Relaxed structures from a DFT study of Pt at the coincidence interface of Mo(110) with β-Si3N4(0001)

They can include metastable forms and reference structures, such as a clean host or a free molecule. Learned potentials proposed many of the starting structures, and made any amorphous part.

A periodic cell (Mo89N64PtSi48), relaxed in r2SCAN with the first 43 atoms held:
202
Lattice="0 7.7175 0 -13.6428 0 0 -1.589 -1.1952 25.0863" pbc="T T T"
Mo -8.42 0.877 0.298
Mo -11.044 1.123 0.42
Mo -5.679 1.087 0.377
Mo -12.134 3.573 0.398
Mo -6.43 3.648 0.365
Mo -1.152 3.65 0.389
Mo -9.145 3.692 0.401
Mo -12.894 6.326 0.419
Mo -1.97 6.362 0.403
Mo -0.095 1.065 0.539
Mo -3.803 3.901 0.468
Mo -4.747 6.328 0.488
Mo -2.956 1.171 0.599
Mo -10.226 6.048 0.669
Mo -7.429 6.262 0.733
N -11.529 1.501 22.033
N -2.222 1.028 22.066
N -6.637 1.457 22.091
Si -14.833 2.458 22.116
N -9.056 4.964 22.099
N -4.761 5.199 22.065
N -13.46 5.405 22.12
Si -10.848 -0.092 22.189
Si -8.401 1.648 22.213
Si -4.013 3.615 22.18
N -2.261 3.849 22.215
Si -1.586 5.47 22.223
Si -7.99 6.339 22.232
N -9.079 0.025 22.329
N -4.514 -0.034 23.431
Si -12.052 2.371 23.426
N -13.751 2.521 23.428
Si -2.784 0.249 23.51
Si -5.623 1.343 23.496
Si -12.49 5.491 23.542
Si -5.175 6.053 23.508
N -11.491 -0.788 23.635
N -8.998 2.539 23.582
N -4.45 2.666 23.573
N -11.335 4.028 23.596
Si -9.538 4.213 23.588
N -6.906 6.341 23.62
N -2.11 6.243 23.74
Mo -10.149 2.36 2.578
Mo -7.406 2.406 2.604
Mo -0.164 4.978 2.602
Mo -11.977 7.52 2.644
Mo -6.497 -0.101 2.72
Mo -12.899 2.396 2.699
Mo -4.7 2.444 2.678
Mo -1.97 2.448 2.66
Mo -11.075 4.913 2.687
Mo -8.308 4.929 2.747
Mo -5.591 4.972 2.725
Mo -2.879 5.017 2.676
Mo -1.067 7.541 2.673
Mo -9.244 7.552 2.683
Mo -3.809 7.561 2.68
Mo -13.792 1.124 4.888
Mo -11.061 1.109 4.898
Mo -8.345 1.123 4.888
Mo -5.598 1.136 4.895
Mo -2.873 1.131 4.905
Mo -11.979 3.674 4.893
Mo -9.241 3.673 4.895
Mo -6.507 3.688 4.913
Mo -3.772 3.708 4.914
Mo -1.059 3.708 4.906
Mo -12.883 6.261 4.89
Mo -10.159 6.259 4.901
Mo -7.426 6.269 4.921
Mo -4.7 6.269 4.917
Mo -1.963 6.278 4.904
Mo -11.974 -0.166 7.119
Mo -9.235 -0.155 7.116
Mo -6.512 -0.152 7.131
Mo -3.774 -0.149 7.143
Mo -1.07 -0.142 7.144
Mo -12.88 2.414 7.124
Mo -10.146 2.406 7.114
Mo -7.402 2.425 7.131
Mo -4.674 2.432 7.123
Mo -1.956 2.415 7.13
Mo -13.791 4.985 7.141
Mo -11.064 4.979 7.123
Mo -8.327 4.979 7.133
Mo -2.867 5.01 7.139
Mo -5.59 5.004 7.151
Mo -11.059 1.143 9.329
Mo -5.61 1.078 9.338
Mo -8.308 1.151 9.345
Mo -9.232 3.701 9.334
Mo -3.715 3.759 9.329
Mo -12.871 6.27 9.332
Mo -7.416 6.276 9.346
Mo -2.917 1.142 9.409
Mo -13.8 1.171 9.354
Mo -11.942 3.677 9.38
Mo -6.471 3.712 9.357
Mo -1.064 3.715 9.379
Mo -10.151 6.242 9.355
Mo -4.709 6.267 9.415
Mo -1.969 6.299 9.414
Mo -9.167 -0.151 11.401
Pt -4.72 2.567 11.429
Mo -12.01 -0.133 11.471
Mo -7.443 2.445 11.531
Mo -13.603 4.968 11.497
Mo -1.042 -0.183 11.553
Mo -12.889 2.357 11.589
Mo -10.183 2.362 11.6
Mo -8.297 4.851 11.562
Mo -10.971 5.036 11.602
Mo -5.693 5.199 11.642
Mo -3.72 -0.108 11.682
Mo -6.416 -0.001 11.652
Mo -1.956 2.278 11.698
Mo -2.916 4.98 11.663
N -2.394 0.684 13.112
N -11.559 1.399 13.336
N -2.391 3.61 13.341
N -6.827 1.315 13.475
Si -4.136 3.464 13.493
N -9.168 4.97 13.517
N -4.702 5.115 13.509
Si -1.336 6.114 13.472
Si -10.91 -0.334 13.569
Si -8.555 1.577 13.596
Si -14.333 3.343 13.597
Si -8.034 6.314 13.579
N -9.184 -0.06 13.659
N -13.684 4.984 13.795
N -4.624 -0.021 14.723
Si -2.87 0.243 14.792
Si -5.728 1.361 14.844
Si -12.057 2.207 14.845
N -11.381 3.835 14.843
Si -9.632 4.061 14.904
Si -5.264 6.057 14.854
N -13.798 2.447 14.971
N -8.937 2.463 15.026
N -4.624 2.718 14.967
Si -12.455 5.197 15.015
N -7.025 6.244 14.985
N -2.055 6.427 14.99
N -11.468 6.64 15.026
N -2.342 1.069 16.274
N -11.604 1.386 16.332
Si -1.24 2.438 16.325
Si -4.057 3.641 16.346
N -2.289 3.863 16.272
N -4.79 5.248 16.34
Si -10.872 -0.211 16.423
N -9.113 -0.023 16.401
N -6.646 1.408 16.355
Si -8.401 1.594 16.425
N -9.131 4.888 16.376
N -13.449 5.286 16.447
Si -1.569 5.474 16.373
Si -8.053 6.279 16.409
N -4.577 -0.003 17.735
Si -2.82 0.2 17.741
Si -5.625 1.416 17.776
Si -12.124 2.257 17.757
N -13.895 2.396 17.773
N -4.558 2.823 17.802
N -11.403 3.869 17.795
Si -9.636 4.056 17.82
Si -5.292 6.1 17.779
N -7.057 6.267 17.84
N -2.062 6.322 17.815
N -8.875 2.463 17.854
Si -12.447 5.29 17.861
N -11.38 6.696 17.872
N -2.294 1.022 19.197
N -11.611 1.434 19.208
N -6.605 1.455 19.232
Si -1.236 2.436 19.216
Si -4.039 3.661 19.248
N -2.279 3.859 19.235
N -4.802 5.252 19.223
Si -10.848 -0.157 19.291
N -9.088 0.017 19.32
Si -8.368 1.627 19.296
N -9.109 4.904 19.253
N -13.442 5.339 19.288
Si -1.572 5.474 19.276
Si -8.043 6.31 19.294
Si -2.803 0.188 20.648
Si -12.106 2.317 20.622
N -13.871 2.444 20.638
N -11.363 -0.966 20.748
N -4.564 -0.002 20.675
Si -5.609 1.423 20.665
N -8.866 2.481 20.73
N -4.524 2.808 20.692
N -11.386 3.929 20.714
Si -9.609 4.085 20.707
Si -12.432 5.349 20.709
Si -5.282 6.099 20.668
N -7.04 6.306 20.729
N -2.078 6.302 20.73

A periodic cell (Mo89N64PtSi48), relaxed in r2SCAN with the first 43 atoms held:
202
Lattice="0 7.7175 0 -13.6428 0 0 -1.589 -1.1952 25.0863" pbc="T T T"
Mo -8.42 0.877 0.298
Mo -11.044 1.123 0.42
Mo -5.679 1.087 0.377
Mo -12.134 3.573 0.398
Mo -6.43 3.648 0.365
Mo -1.152 3.65 0.389
Mo -9.145 3.692 0.401
Mo -12.894 6.326 0.419
Mo -1.97 6.362 0.403
Mo -0.095 1.065 0.539
Mo -3.803 3.901 0.468
Mo -4.747 6.328 0.488
Mo -2.956 1.171 0.599
Mo -10.226 6.048 0.669
Mo -7.429 6.262 0.733
N -11.529 1.501 22.033
N -2.222 1.028 22.066
N -6.637 1.457 22.091
Si -14.833 2.458 22.116
N -9.056 4.964 22.099
N -4.761 5.199 22.065
N -13.46 5.405 22.12
Si -10.848 -0.092 22.189
Si -8.401 1.648 22.213
Si -4.013 3.615 22.18
N -2.261 3.849 22.215
Si -1.586 5.47 22.223
Si -7.99 6.339 22.232
N -9.079 0.025 22.329
N -4.514 -0.034 23.431
Si -12.052 2.371 23.426
N -13.751 2.521 23.428
Si -2.784 0.249 23.51
Si -5.623 1.343 23.496
Si -12.49 5.491 23.542
Si -5.175 6.053 23.508
N -11.491 -0.788 23.635
N -8.998 2.539 23.582
N -4.45 2.666 23.573
N -11.335 4.028 23.596
Si -9.538 4.213 23.588
N -6.906 6.341 23.62
N -2.11 6.243 23.74
Mo -10.15 2.344 2.576
Mo -7.406 2.387 2.603
Mo -0.166 4.962 2.601
Mo -11.979 7.505 2.643
Mo -6.495 -0.12 2.721
Mo -12.898 2.378 2.698
Mo -4.7 2.428 2.674
Mo -1.969 2.432 2.661
Mo -11.075 4.897 2.683
Mo -8.306 4.911 2.742
Mo -5.59 4.955 2.725
Mo -2.88 4.998 2.677
Mo -9.245 7.533 2.686
Mo -3.804 7.543 2.681
Mo -1.068 7.525 2.671
Mo -13.796 1.089 4.888
Mo -11.062 1.076 4.899
Mo -8.344 1.089 4.883
Mo -5.596 1.101 4.893
Mo -2.872 1.096 4.91
Mo -11.984 3.638 4.888
Mo -9.239 3.64 4.883
Mo -6.506 3.657 4.913
Mo -3.771 3.67 4.915
Mo -1.061 3.67 4.903
Mo -12.883 6.225 4.886
Mo -10.159 6.224 4.892
Mo -7.423 6.237 4.918
Mo -4.697 6.235 4.917
Mo -1.964 6.238 4.909
Mo -11.974 -0.222 7.112
Mo -9.236 -0.209 7.118
Mo -6.505 -0.197 7.142
Mo -3.769 -0.2 7.146
Mo -1.058 -0.194 7.131
Mo -12.879 2.358 7.131
Mo -10.149 2.362 7.097
Mo -7.407 2.376 7.112
Mo -4.671 2.379 7.125
Mo -13.799 4.925 7.128
Mo -11.061 4.916 7.11
Mo -8.347 4.944 7.124
Mo -5.582 4.952 7.144
Mo -1.952 2.364 7.153
Mo -2.867 4.956 7.154
Mo -12.908 6.157 9.242
Mo -5.611 1.023 9.32
Mo -11.035 1.105 9.318
Mo -8.316 1.092 9.319
Mo -9.222 3.649 9.322
Mo -6.512 3.667 9.29
Mo -13.759 1.082 9.406
Mo -2.869 1.054 9.384
Mo -11.948 3.609 9.375
Mo -1.057 3.642 9.404
Mo -3.762 3.666 9.382
Mo -10.169 6.188 9.366
Mo -7.407 6.203 9.361
Mo -4.709 6.221 9.426
Mo -1.977 6.232 9.425
Pt -12.001 -0.387 11.404
Mo -9.144 -0.182 11.374
Mo -4.727 2.395 11.363
Mo -7.392 2.388 11.499
Mo -13.561 4.939 11.498
Mo -1.066 -0.188 11.566
Mo -6.48 -0.101 11.649
Mo -12.885 2.336 11.642
Mo -10.205 2.328 11.581
Mo -8.282 4.802 11.56
Mo -10.882 4.851 11.605
Mo -5.645 5 11.641
Mo -3.8 -0.088 11.748
Mo -2.026 2.267 11.74
Mo -2.859 4.975 11.65
N -2.361 0.667 13.137
N -2.365 3.641 13.372
Si -11.081 -0.049 13.486
N -6.835 1.312 13.465
N -11.503 1.663 13.45
Si -4.118 3.511 13.499
N -9.183 4.999 13.498
N -4.688 5.178 13.501
Si -1.424 6.061 13.461
N -9.287 0.004 13.608
Si -8.567 1.618 13.586
Si -14.301 3.374 13.609
Si -8.114 6.382 13.569
N -13.681 5.039 13.776
N -4.624 0.02 14.706
Si -2.861 0.259 14.805
Si -5.729 1.403 14.835
Si -5.294 6.104 14.846
Si -12.028 2.373 14.93
N -11.378 3.992 14.908
Si -9.63 4.13 14.911
N -11.553 6.81 14.944
N -13.781 2.529 15.014
N -8.931 2.528 15.014
N -4.635 2.77 14.974
Si -12.472 5.332 15.001
N -7.06 6.3 14.962
N -2.076 6.434 14.998
N -2.333 1.095 16.279
N -6.649 1.444 16.347
Si -1.243 2.481 16.343
N -2.302 3.897 16.294
N -4.817 5.288 16.331
Si -10.892 -0.13 16.381
N -9.125 0.033 16.375
N -11.581 1.484 16.367
Si -8.405 1.646 16.413
Si -4.071 3.684 16.352
N -9.129 4.943 16.384
N -13.458 5.357 16.442
Si -1.578 5.506 16.385
Si -8.064 6.337 16.405
N -4.581 0.03 17.731
Si -2.824 0.228 17.746
Si -5.631 1.448 17.77
Si -12.125 2.31 17.791
N -13.899 2.434 17.792
N -4.566 2.855 17.803
N -11.408 3.92 17.82
Si -9.64 4.099 17.822
Si -5.302 6.135 17.779
N -7.064 6.313 17.837
N -2.076 6.348 17.826
N -11.387 6.75 17.834
N -8.874 2.506 17.851
Si -12.451 5.341 17.851
N -2.299 1.044 19.205
N -11.611 1.461 19.22
N -6.608 1.476 19.228
Si -1.242 2.459 19.228
N -2.285 3.88 19.245
N -4.811 5.274 19.218
Si -10.851 -0.131 19.276
N -9.092 0.044 19.31
Si -8.371 1.653 19.288
Si -4.045 3.683 19.25
N -9.111 4.931 19.26
N -13.444 5.371 19.284
Si -1.575 5.495 19.279
Si -8.047 6.338 19.295
Si -2.806 0.196 20.649
Si -12.107 2.331 20.634
N -13.872 2.457 20.645
N -11.362 -0.953 20.735
N -4.567 0.009 20.675
Si -5.612 1.434 20.661
N -8.866 2.492 20.731
N -4.528 2.819 20.689
N -11.389 3.941 20.722
Si -9.611 4.096 20.706
Si -12.432 5.363 20.704
Si -5.285 6.11 20.67
N -7.043 6.32 20.729
N -2.082 6.311 20.736

A periodic cell (Mo89N64PtSi48), relaxed in r2SCAN with the first 43 atoms held:
202
Lattice="0 7.7175 0 -13.6428 0 0 -1.589 -1.1952 25.0863" pbc="T T T"
Mo -8.42 0.877 0.298
Mo -11.044 1.123 0.42
Mo -5.679 1.087 0.377
Mo -12.134 3.573 0.398
Mo -6.43 3.648 0.365
Mo -1.152 3.65 0.389
Mo -9.145 3.692 0.401
Mo -12.894 6.326 0.419
Mo -1.97 6.362 0.403
Mo -0.095 1.065 0.539
Mo -3.803 3.901 0.468
Mo -4.747 6.328 0.488
Mo -2.956 1.171 0.599
Mo -10.226 6.048 0.669
Mo -7.429 6.262 0.733
N -11.529 1.501 22.033
N -2.222 1.028 22.066
N -6.637 1.457 22.091
Si -14.833 2.458 22.116
N -9.056 4.964 22.099
N -4.761 5.199 22.065
N -13.46 5.405 22.12
Si -10.848 -0.092 22.189
Si -8.401 1.648 22.213
Si -4.013 3.615 22.18
N -2.261 3.849 22.215
Si -1.586 5.47 22.223
Si -7.99 6.339 22.232
N -9.079 0.025 22.329
N -4.514 -0.034 23.431
Si -12.052 2.371 23.426
N -13.751 2.521 23.428
Si -2.784 0.249 23.51
Si -5.623 1.343 23.496
Si -12.49 5.491 23.542
Si -5.175 6.053 23.508
N -11.491 -0.788 23.635
N -8.998 2.539 23.582
N -4.45 2.666 23.573
N -11.335 4.028 23.596
Si -9.538 4.213 23.588
N -6.906 6.341 23.62
N -2.11 6.243 23.74
Mo -10.165 2.366 2.58
Mo -7.42 2.409 2.602
Mo -0.181 4.983 2.601
Mo -11.993 7.523 2.644
Mo -6.514 -0.099 2.719
Mo -12.916 2.401 2.696
Mo -4.715 2.447 2.677
Mo -1.983 2.453 2.659
Mo -11.093 4.918 2.683
Mo -8.323 4.934 2.746
Mo -5.605 4.975 2.724
Mo -2.895 5.019 2.677
Mo -1.083 7.544 2.671
Mo -9.26 7.557 2.682
Mo -3.823 7.563 2.678
Mo -13.826 1.133 4.89
Mo -11.094 1.121 4.894
Mo -8.375 1.124 4.886
Mo -5.628 1.134 4.89
Mo -2.906 1.13 4.907
Mo -12.016 3.683 4.894
Mo -9.275 3.679 4.889
Mo -6.538 3.689 4.914
Mo -3.802 3.705 4.908
Mo -1.092 3.712 4.902
Mo -12.913 6.267 4.887
Mo -10.191 6.269 4.894
Mo -7.455 6.274 4.918
Mo -4.73 6.267 4.916
Mo -1.998 6.276 4.905
Mo -12.012 -0.15 7.109
Mo -6.551 -0.158 7.142
Mo -9.292 -0.141 7.12
Mo -3.809 -0.146 7.141
Mo -1.104 -0.144 7.122
Mo -12.933 2.428 7.121
Mo -10.197 2.412 7.107
Mo -7.453 2.425 7.117
Mo -4.726 2.429 7.121
Mo -2.01 2.446 7.134
Mo -13.838 5.001 7.146
Mo -11.104 4.989 7.108
Mo -8.386 4.991 7.116
Mo -5.623 4.998 7.139
Mo -2.907 5.007 7.161
Mo -8.389 1.147 9.332
Mo -5.662 1.07 9.314
Mo -13.888 1.153 9.301
Mo -11.983 3.735 9.341
Mo -9.299 3.694 9.317
Mo -6.582 3.726 9.298
Mo -12.909 6.328 9.305
Mo -7.473 6.254 9.339
Mo -2.948 1.114 9.358
Mo -11.158 1.188 9.37
Mo -3.835 3.715 9.392
Mo -1.107 3.74 9.427
Mo -10.204 6.271 9.354
Mo -4.759 6.257 9.438
Mo -2.037 6.298 9.433
Mo -9.225 -0.153 11.401
Mo -4.848 2.456 11.378
Mo -7.476 2.428 11.478
Pt -13.201 2.555 11.512
Mo -11.047 5.033 11.511
Mo -13.608 5.223 11.467
Mo -6.518 -0.086 11.609
Mo -1.032 -0.075 11.568
Mo -12.023 0.03 11.582
Mo -8.408 4.823 11.554
Mo -10.312 2.299 11.694
Mo -2.881 5.04 11.668
Mo -5.71 5.089 11.655
Mo -3.812 -0.118 11.805
Mo -2.367 2.209 11.768
N -2.347 0.646 13.175
N -2.284 3.639 13.325
N -6.75 1.329 13.433
N -11.341 1.258 13.486
Si -14.21 3.317 13.508
Si -4.046 3.508 13.506
N -9.035 4.925 13.544
N -4.607 5.17 13.492
Si -1.334 6.073 13.473
Si -10.788 -0.403 13.625
N -9.058 -0.132 13.643
Si -8.5 1.537 13.581
Si -7.896 6.259 13.566
N -13.614 4.986 13.764
N -4.565 -0.005 14.716
Si -2.81 0.226 14.826
Si -5.669 1.384 14.827
Si -11.98 2.148 14.85
N -11.318 3.788 14.819
N -13.732 2.425 14.921
Si -9.566 4.026 14.905
Si -5.192 6.07 14.869
N -8.876 2.425 15.015
N -4.571 2.752 14.97
Si -12.399 5.15 15.013
N -6.941 6.218 15.007
N -1.998 6.411 15.008
N -11.378 6.561 15.056
N -2.288 1.065 16.284
N -6.593 1.405 16.34
Si -1.177 2.431 16.295
N -2.234 3.85 16.269
Si -10.821 -0.243 16.438
N -9.061 -0.05 16.401
N -11.568 1.349 16.356
Si -8.351 1.569 16.42
Si -4.001 3.644 16.359
N -9.072 4.856 16.376
N -13.398 5.255 16.443
N -4.716 5.258 16.351
Si -1.514 5.457 16.38
Si -7.999 6.253 16.407
N -4.535 -0.003 17.735
Si -2.776 0.195 17.744
Si -5.587 1.414 17.772
Si -12.088 2.237 17.763
N -13.858 2.39 17.764
N -8.841 2.441 17.846
N -4.523 2.824 17.805
N -11.362 3.848 17.791
Si -9.596 4.035 17.817
Si -5.249 6.1 17.786
N -7.016 6.256 17.847
N -2.017 6.317 17.814
Si -12.407 5.268 17.865
N -11.341 6.673 17.886
N -2.267 1.019 19.199
N -11.591 1.421 19.22
N -6.58 1.448 19.224
Si -14.853 2.434 19.206
N -2.255 3.855 19.233
N -4.773 5.252 19.231
Si -10.826 -0.169 19.301
N -9.065 0.006 19.323
Si -8.345 1.615 19.293
Si -4.014 3.659 19.254
N -9.081 4.89 19.251
N -13.416 5.326 19.286
Si -1.545 5.468 19.277
Si -8.018 6.299 19.293
Si -2.789 0.186 20.646
Si -12.096 2.314 20.623
N -13.861 2.443 20.638
N -4.551 -0.002 20.675
Si -5.598 1.421 20.666
N -8.854 2.474 20.724
N -4.513 2.806 20.693
N -11.373 3.924 20.713
Si -9.596 4.08 20.703
Si -12.42 5.343 20.713
Si -5.271 6.1 20.669
N -7.029 6.303 20.733
N -2.064 6.3 20.727
N -11.351 -0.973 20.754

A periodic cell (Mo89N64PtSi48), relaxed in r2SCAN with the first 43 atoms held:
202
Lattice="0 7.7175 0 -13.6428 0 0 -1.589 -1.1952 25.0863" pbc="T T T"
Mo -8.42 0.877 0.298
Mo -11.044 1.123 0.42
Mo -5.679 1.087 0.377
Mo -12.134 3.573 0.398
Mo -6.43 3.648 0.365
Mo -1.152 3.65 0.389
Mo -9.145 3.692 0.401
Mo -12.894 6.326 0.419
Mo -1.97 6.362 0.403
Mo -0.095 1.065 0.539
Mo -3.803 3.901 0.468
Mo -4.747 6.328 0.488
Mo -2.956 1.171 0.599
Mo -10.226 6.048 0.669
Mo -7.429 6.262 0.733
N -11.529 1.501 22.033
N -2.222 1.028 22.066
N -6.637 1.457 22.091
Si -14.833 2.458 22.116
N -9.056 4.964 22.099
N -4.761 5.199 22.065
N -13.46 5.405 22.12
Si -10.848 -0.092 22.189
Si -8.401 1.648 22.213
Si -4.013 3.615 22.18
N -2.261 3.849 22.215
Si -1.586 5.47 22.223
Si -7.99 6.339 22.232
N -9.079 0.025 22.329
N -4.514 -0.034 23.431
Si -12.052 2.371 23.426
N -13.751 2.521 23.428
Si -2.784 0.249 23.51
Si -5.623 1.343 23.496
Si -12.49 5.491 23.542
Si -5.175 6.053 23.508
N -11.491 -0.788 23.635
N -8.998 2.539 23.582
N -4.45 2.666 23.573
N -11.335 4.028 23.596
Si -9.538 4.213 23.588
N -6.906 6.341 23.62
N -2.11 6.243 23.74
Mo -10.137 2.338 2.573
Mo -7.396 2.385 2.606
Mo -13.797 4.96 2.599
Mo -11.967 7.501 2.638
Mo -6.485 -0.124 2.723
Mo -12.888 2.375 2.698
Mo -4.69 2.422 2.676
Mo -1.958 2.43 2.655
Mo -11.061 4.891 2.682
Mo -8.294 4.905 2.742
Mo -5.583 4.952 2.724
Mo -2.869 4.994 2.676
Mo -9.232 7.529 2.686
Mo -3.796 7.54 2.681
Mo -1.058 7.52 2.669
Mo -13.775 1.081 4.88
Mo -11.036 1.068 4.893
Mo -8.323 1.08 4.886
Mo -5.583 1.089 4.893
Mo -2.856 1.086 4.903
Mo -11.951 3.629 4.88
Mo -9.218 3.634 4.893
Mo -6.485 3.64 4.917
Mo -3.756 3.658 4.903
Mo -1.04 3.663 4.901
Mo -12.857 6.217 4.875
Mo -10.138 6.217 4.894
Mo -7.404 6.223 4.923
Mo -4.682 6.222 4.915
Mo -1.946 6.229 4.901
Mo -11.941 -0.225 7.106
Mo -9.202 -0.217 7.119
Mo -6.477 -0.214 7.145
Mo -3.747 -0.209 7.13
Mo -1.026 -0.221 7.11
Mo -4.638 2.35 7.145
Mo -12.846 2.357 7.101
Mo -10.117 2.351 7.111
Mo -7.371 2.363 7.13
Mo -1.937 2.361 7.126
Mo -13.751 4.913 7.118
Mo -11.038 4.922 7.12
Mo -8.298 4.918 7.123
Mo -2.848 4.926 7.131
Mo -5.55 4.929 7.154
Mo -13.75 1.131 9.305
Mo -11.021 1.083 9.314
Mo -8.278 1.067 9.334
Mo -9.192 3.632 9.341
Mo -6.46 3.613 9.332
Mo -12.842 6.203 9.322
Mo -10.095 6.165 9.333
Mo -1.964 6.164 9.302
Mo -5.56 1 9.358
Mo -2.813 1.007 9.391
Mo -11.894 3.609 9.37
Mo -3.73 3.596 9.426
Mo -1.015 3.636 9.366
Mo -7.362 6.185 9.363
Mo -4.675 6.164 9.392
Mo -11.878 -0.278 11.371
Pt -0.921 -0.325 11.441
Mo -9.157 -0.192 11.415
Mo -4.665 2.298 11.523
Mo -7.341 2.364 11.506
Mo -13.482 4.811 11.49
Mo -6.452 -0.158 11.635
Mo -3.734 -0.154 11.648
Mo -12.916 2.227 11.627
Mo -10.176 2.3 11.592
Mo -8.247 4.801 11.558
Mo -10.909 4.944 11.63
Mo -2.775 4.99 11.601
Mo -1.97 2.254 11.724
Mo -5.583 4.963 11.651
N -3.017 1.054 13.127
N -2.38 3.711 13.313
N -11.559 1.462 13.379
Si -1.328 6.23 13.38
N -6.797 1.351 13.469
N -9.182 4.974 13.499
Si -10.925 -0.234 13.561
Si -8.543 1.614 13.588
Si -14.34 3.422 13.597
Si -4.126 3.623 13.558
N -4.721 5.256 13.555
Si -8.066 6.328 13.579
N -9.185 -0.024 13.666
N -13.691 5.084 13.763
Si -3.02 0.38 14.802
N -11.399 3.902 14.847
N -4.722 0.035 14.9
Si -5.761 1.441 14.883
Si -12.07 2.277 14.865
Si -9.648 4.096 14.905
Si -5.329 6.131 14.919
N -2.038 6.611 14.904
N -13.814 2.539 14.98
N -8.948 2.5 15.019
N -4.668 2.823 14.994
Si -12.466 5.275 14.996
N -7.081 6.263 15
N -11.48 6.709 15.009
N -2.315 3.97 16.241
N -2.405 1.174 16.284
N -11.629 1.44 16.341
Si -1.274 2.528 16.325
Si -1.587 5.595 16.316
Si -10.898 -0.158 16.419
N -9.141 0.023 16.411
N -6.684 1.483 16.381
Si -8.433 1.64 16.435
Si -4.083 3.716 16.375
N -9.16 4.924 16.383
N -4.821 5.309 16.376
N -13.471 5.365 16.421
Si -8.091 6.32 16.424
Si -2.85 0.27 17.745
N -4.603 0.053 17.782
Si -5.65 1.468 17.791
Si -12.153 2.301 17.766
N -13.925 2.451 17.772
N -4.576 2.871 17.814
N -11.435 3.912 17.795
Si -9.668 4.093 17.826
Si -12.474 5.337 17.844
Si -5.315 6.156 17.81
N -2.077 6.395 17.79
N -8.914 2.499 17.866
N -7.083 6.311 17.85
N -11.401 6.736 17.862
N -2.309 1.062 19.21
N -11.634 1.46 19.206
N -6.626 1.492 19.243
Si -1.253 2.476 19.221
N -2.295 3.899 19.224
N -4.815 5.286 19.235
Si -10.867 -0.13 19.288
N -9.108 0.044 19.326
Si -8.39 1.654 19.299
Si -4.053 3.696 19.258
N -9.13 4.93 19.261
N -13.46 5.374 19.276
Si -1.589 5.516 19.253
Si -8.063 6.338 19.304
Si -2.811 0.202 20.649
Si -12.115 2.331 20.629
N -13.88 2.465 20.638
N -11.374 -0.952 20.742
N -4.573 0.016 20.688
Si -5.616 1.439 20.665
N -8.879 2.494 20.739
N -4.53 2.824 20.691
N -11.398 3.942 20.714
Si -9.621 4.098 20.709
Si -12.444 5.364 20.699
Si -5.289 6.118 20.681
N -7.049 6.322 20.732
N -2.084 6.317 20.727
